Calculated properties

elementary step Hf(NH)I2* + H* → Hf(NH)I* + HI* on Hf/N-terminated HfN(100)
functional: rev-vdW-DF2
remark: this method missed its lab check; a lower minimum lies just before the saddle; the saddle is mainly another motion than the bond's breaking; a reactant or product has no intact minimum
E_TS − E_IS, with the reactants adsorbed separately as the initial state: 2.92 eV

reaction Ru(cymene)(chd)* + O* → Ru(chd)* + cyclo[C(CH(CH3)2)CHCHC(CH3)(O)CHCH]* on Ru(10-11), chd: 1,3-cyclohexadiene, cymene: p-cymene
functional: RPBE//rev-vdW-DF2
remark: the path may rise further; only an estimate, as no saddle converged
E_TS − E_IS, with the reactants adsorbed separately as the initial state: 1.29 eV

reaction Al(CH3)2Cl2* + ZrCl3* → Zr(CH3)Cl3* + Al(CH3)Cl2* on D0₂₃-structured ZrAl3(110) with Al termination
functional: optB88-vdW//rev-vdW-DF2
remark: the same calculation in rev-vdW-DF2 missed its lab check; the saddle is only one stage's, and another may be higher; DFT didn't follow the whole path
E_TS − E_IS, with the reactants adsorbed separately as the initial state: 0.66 eV

reaction Ir(CH2CHCHCH2)(Cp)* + O* → Ir(CH2CHCCH2)(Cp)* + OH* on Ir(211)
functional: optB88-vdW//rev-vdW-DF2
remark: the same calculation in rev-vdW-DF2 missed its lab check; the barrier may be far too high, as the path may not begin at the reactant's lowest pose
E_TS − E_IS, with the reactants adsorbed separately as the initial state: 1.78 eV

SiCH3* + H* → CH4* + Si* step on the Co/Si-terminated (110) facet of CoSi2
functional: r2SCAN+rVV10//rev-vdW-DF2
remark: the same calculation in rev-vdW-DF2 missed its lab check
E_TS − E_IS, with the reactants adsorbed separately as the initial state: 2.32 eV

reaction Rh(EtCp)(chd)* + O* → Rh(chd)* + cyclo[C(CH2CH3)CH(O)CHCHCH]* on Rh(100), chd: 1,3-cyclohexadiene
functional: r2SCAN+rVV10//rev-vdW-DF2
remark: the same calculation in rev-vdW-DF2 missed its lab check; the path may rise further; only an estimate, as no saddle converged
E_TS − E_IS, with the reactants adsorbed separately as the initial state: 0.59 eV

reaction Ni(Cp)* + H* → Ni* + CpH* on Al-terminated NiAl(100)
functional: r2SCAN+rVV10//rev-vdW-DF2
remark: the same calculation in rev-vdW-DF2 missed its lab check; the saddle is only one stage's, and another may be higher; DFT didn't follow the whole path
E_TS − E_IS, with the reactants adsorbed separately as the initial state: 1.92 eV

Si2H6* + Cl* → SiH3SiH2* + HCl* on Ni/Si-terminated NiSi(111) with 6.9 Cl/nm² precoverage, slab cell with a surface area of 1.16 nm²
functional: rev-vdW-DF2
remark: this method missed its lab check on clean surfaces' barriers; the layer rearranges into a higher form than its reference, and a lower one may exist; the surface itself rearranges
E_TS − E_IS, with the reactants adsorbed separately as the initial state: 1.17 eV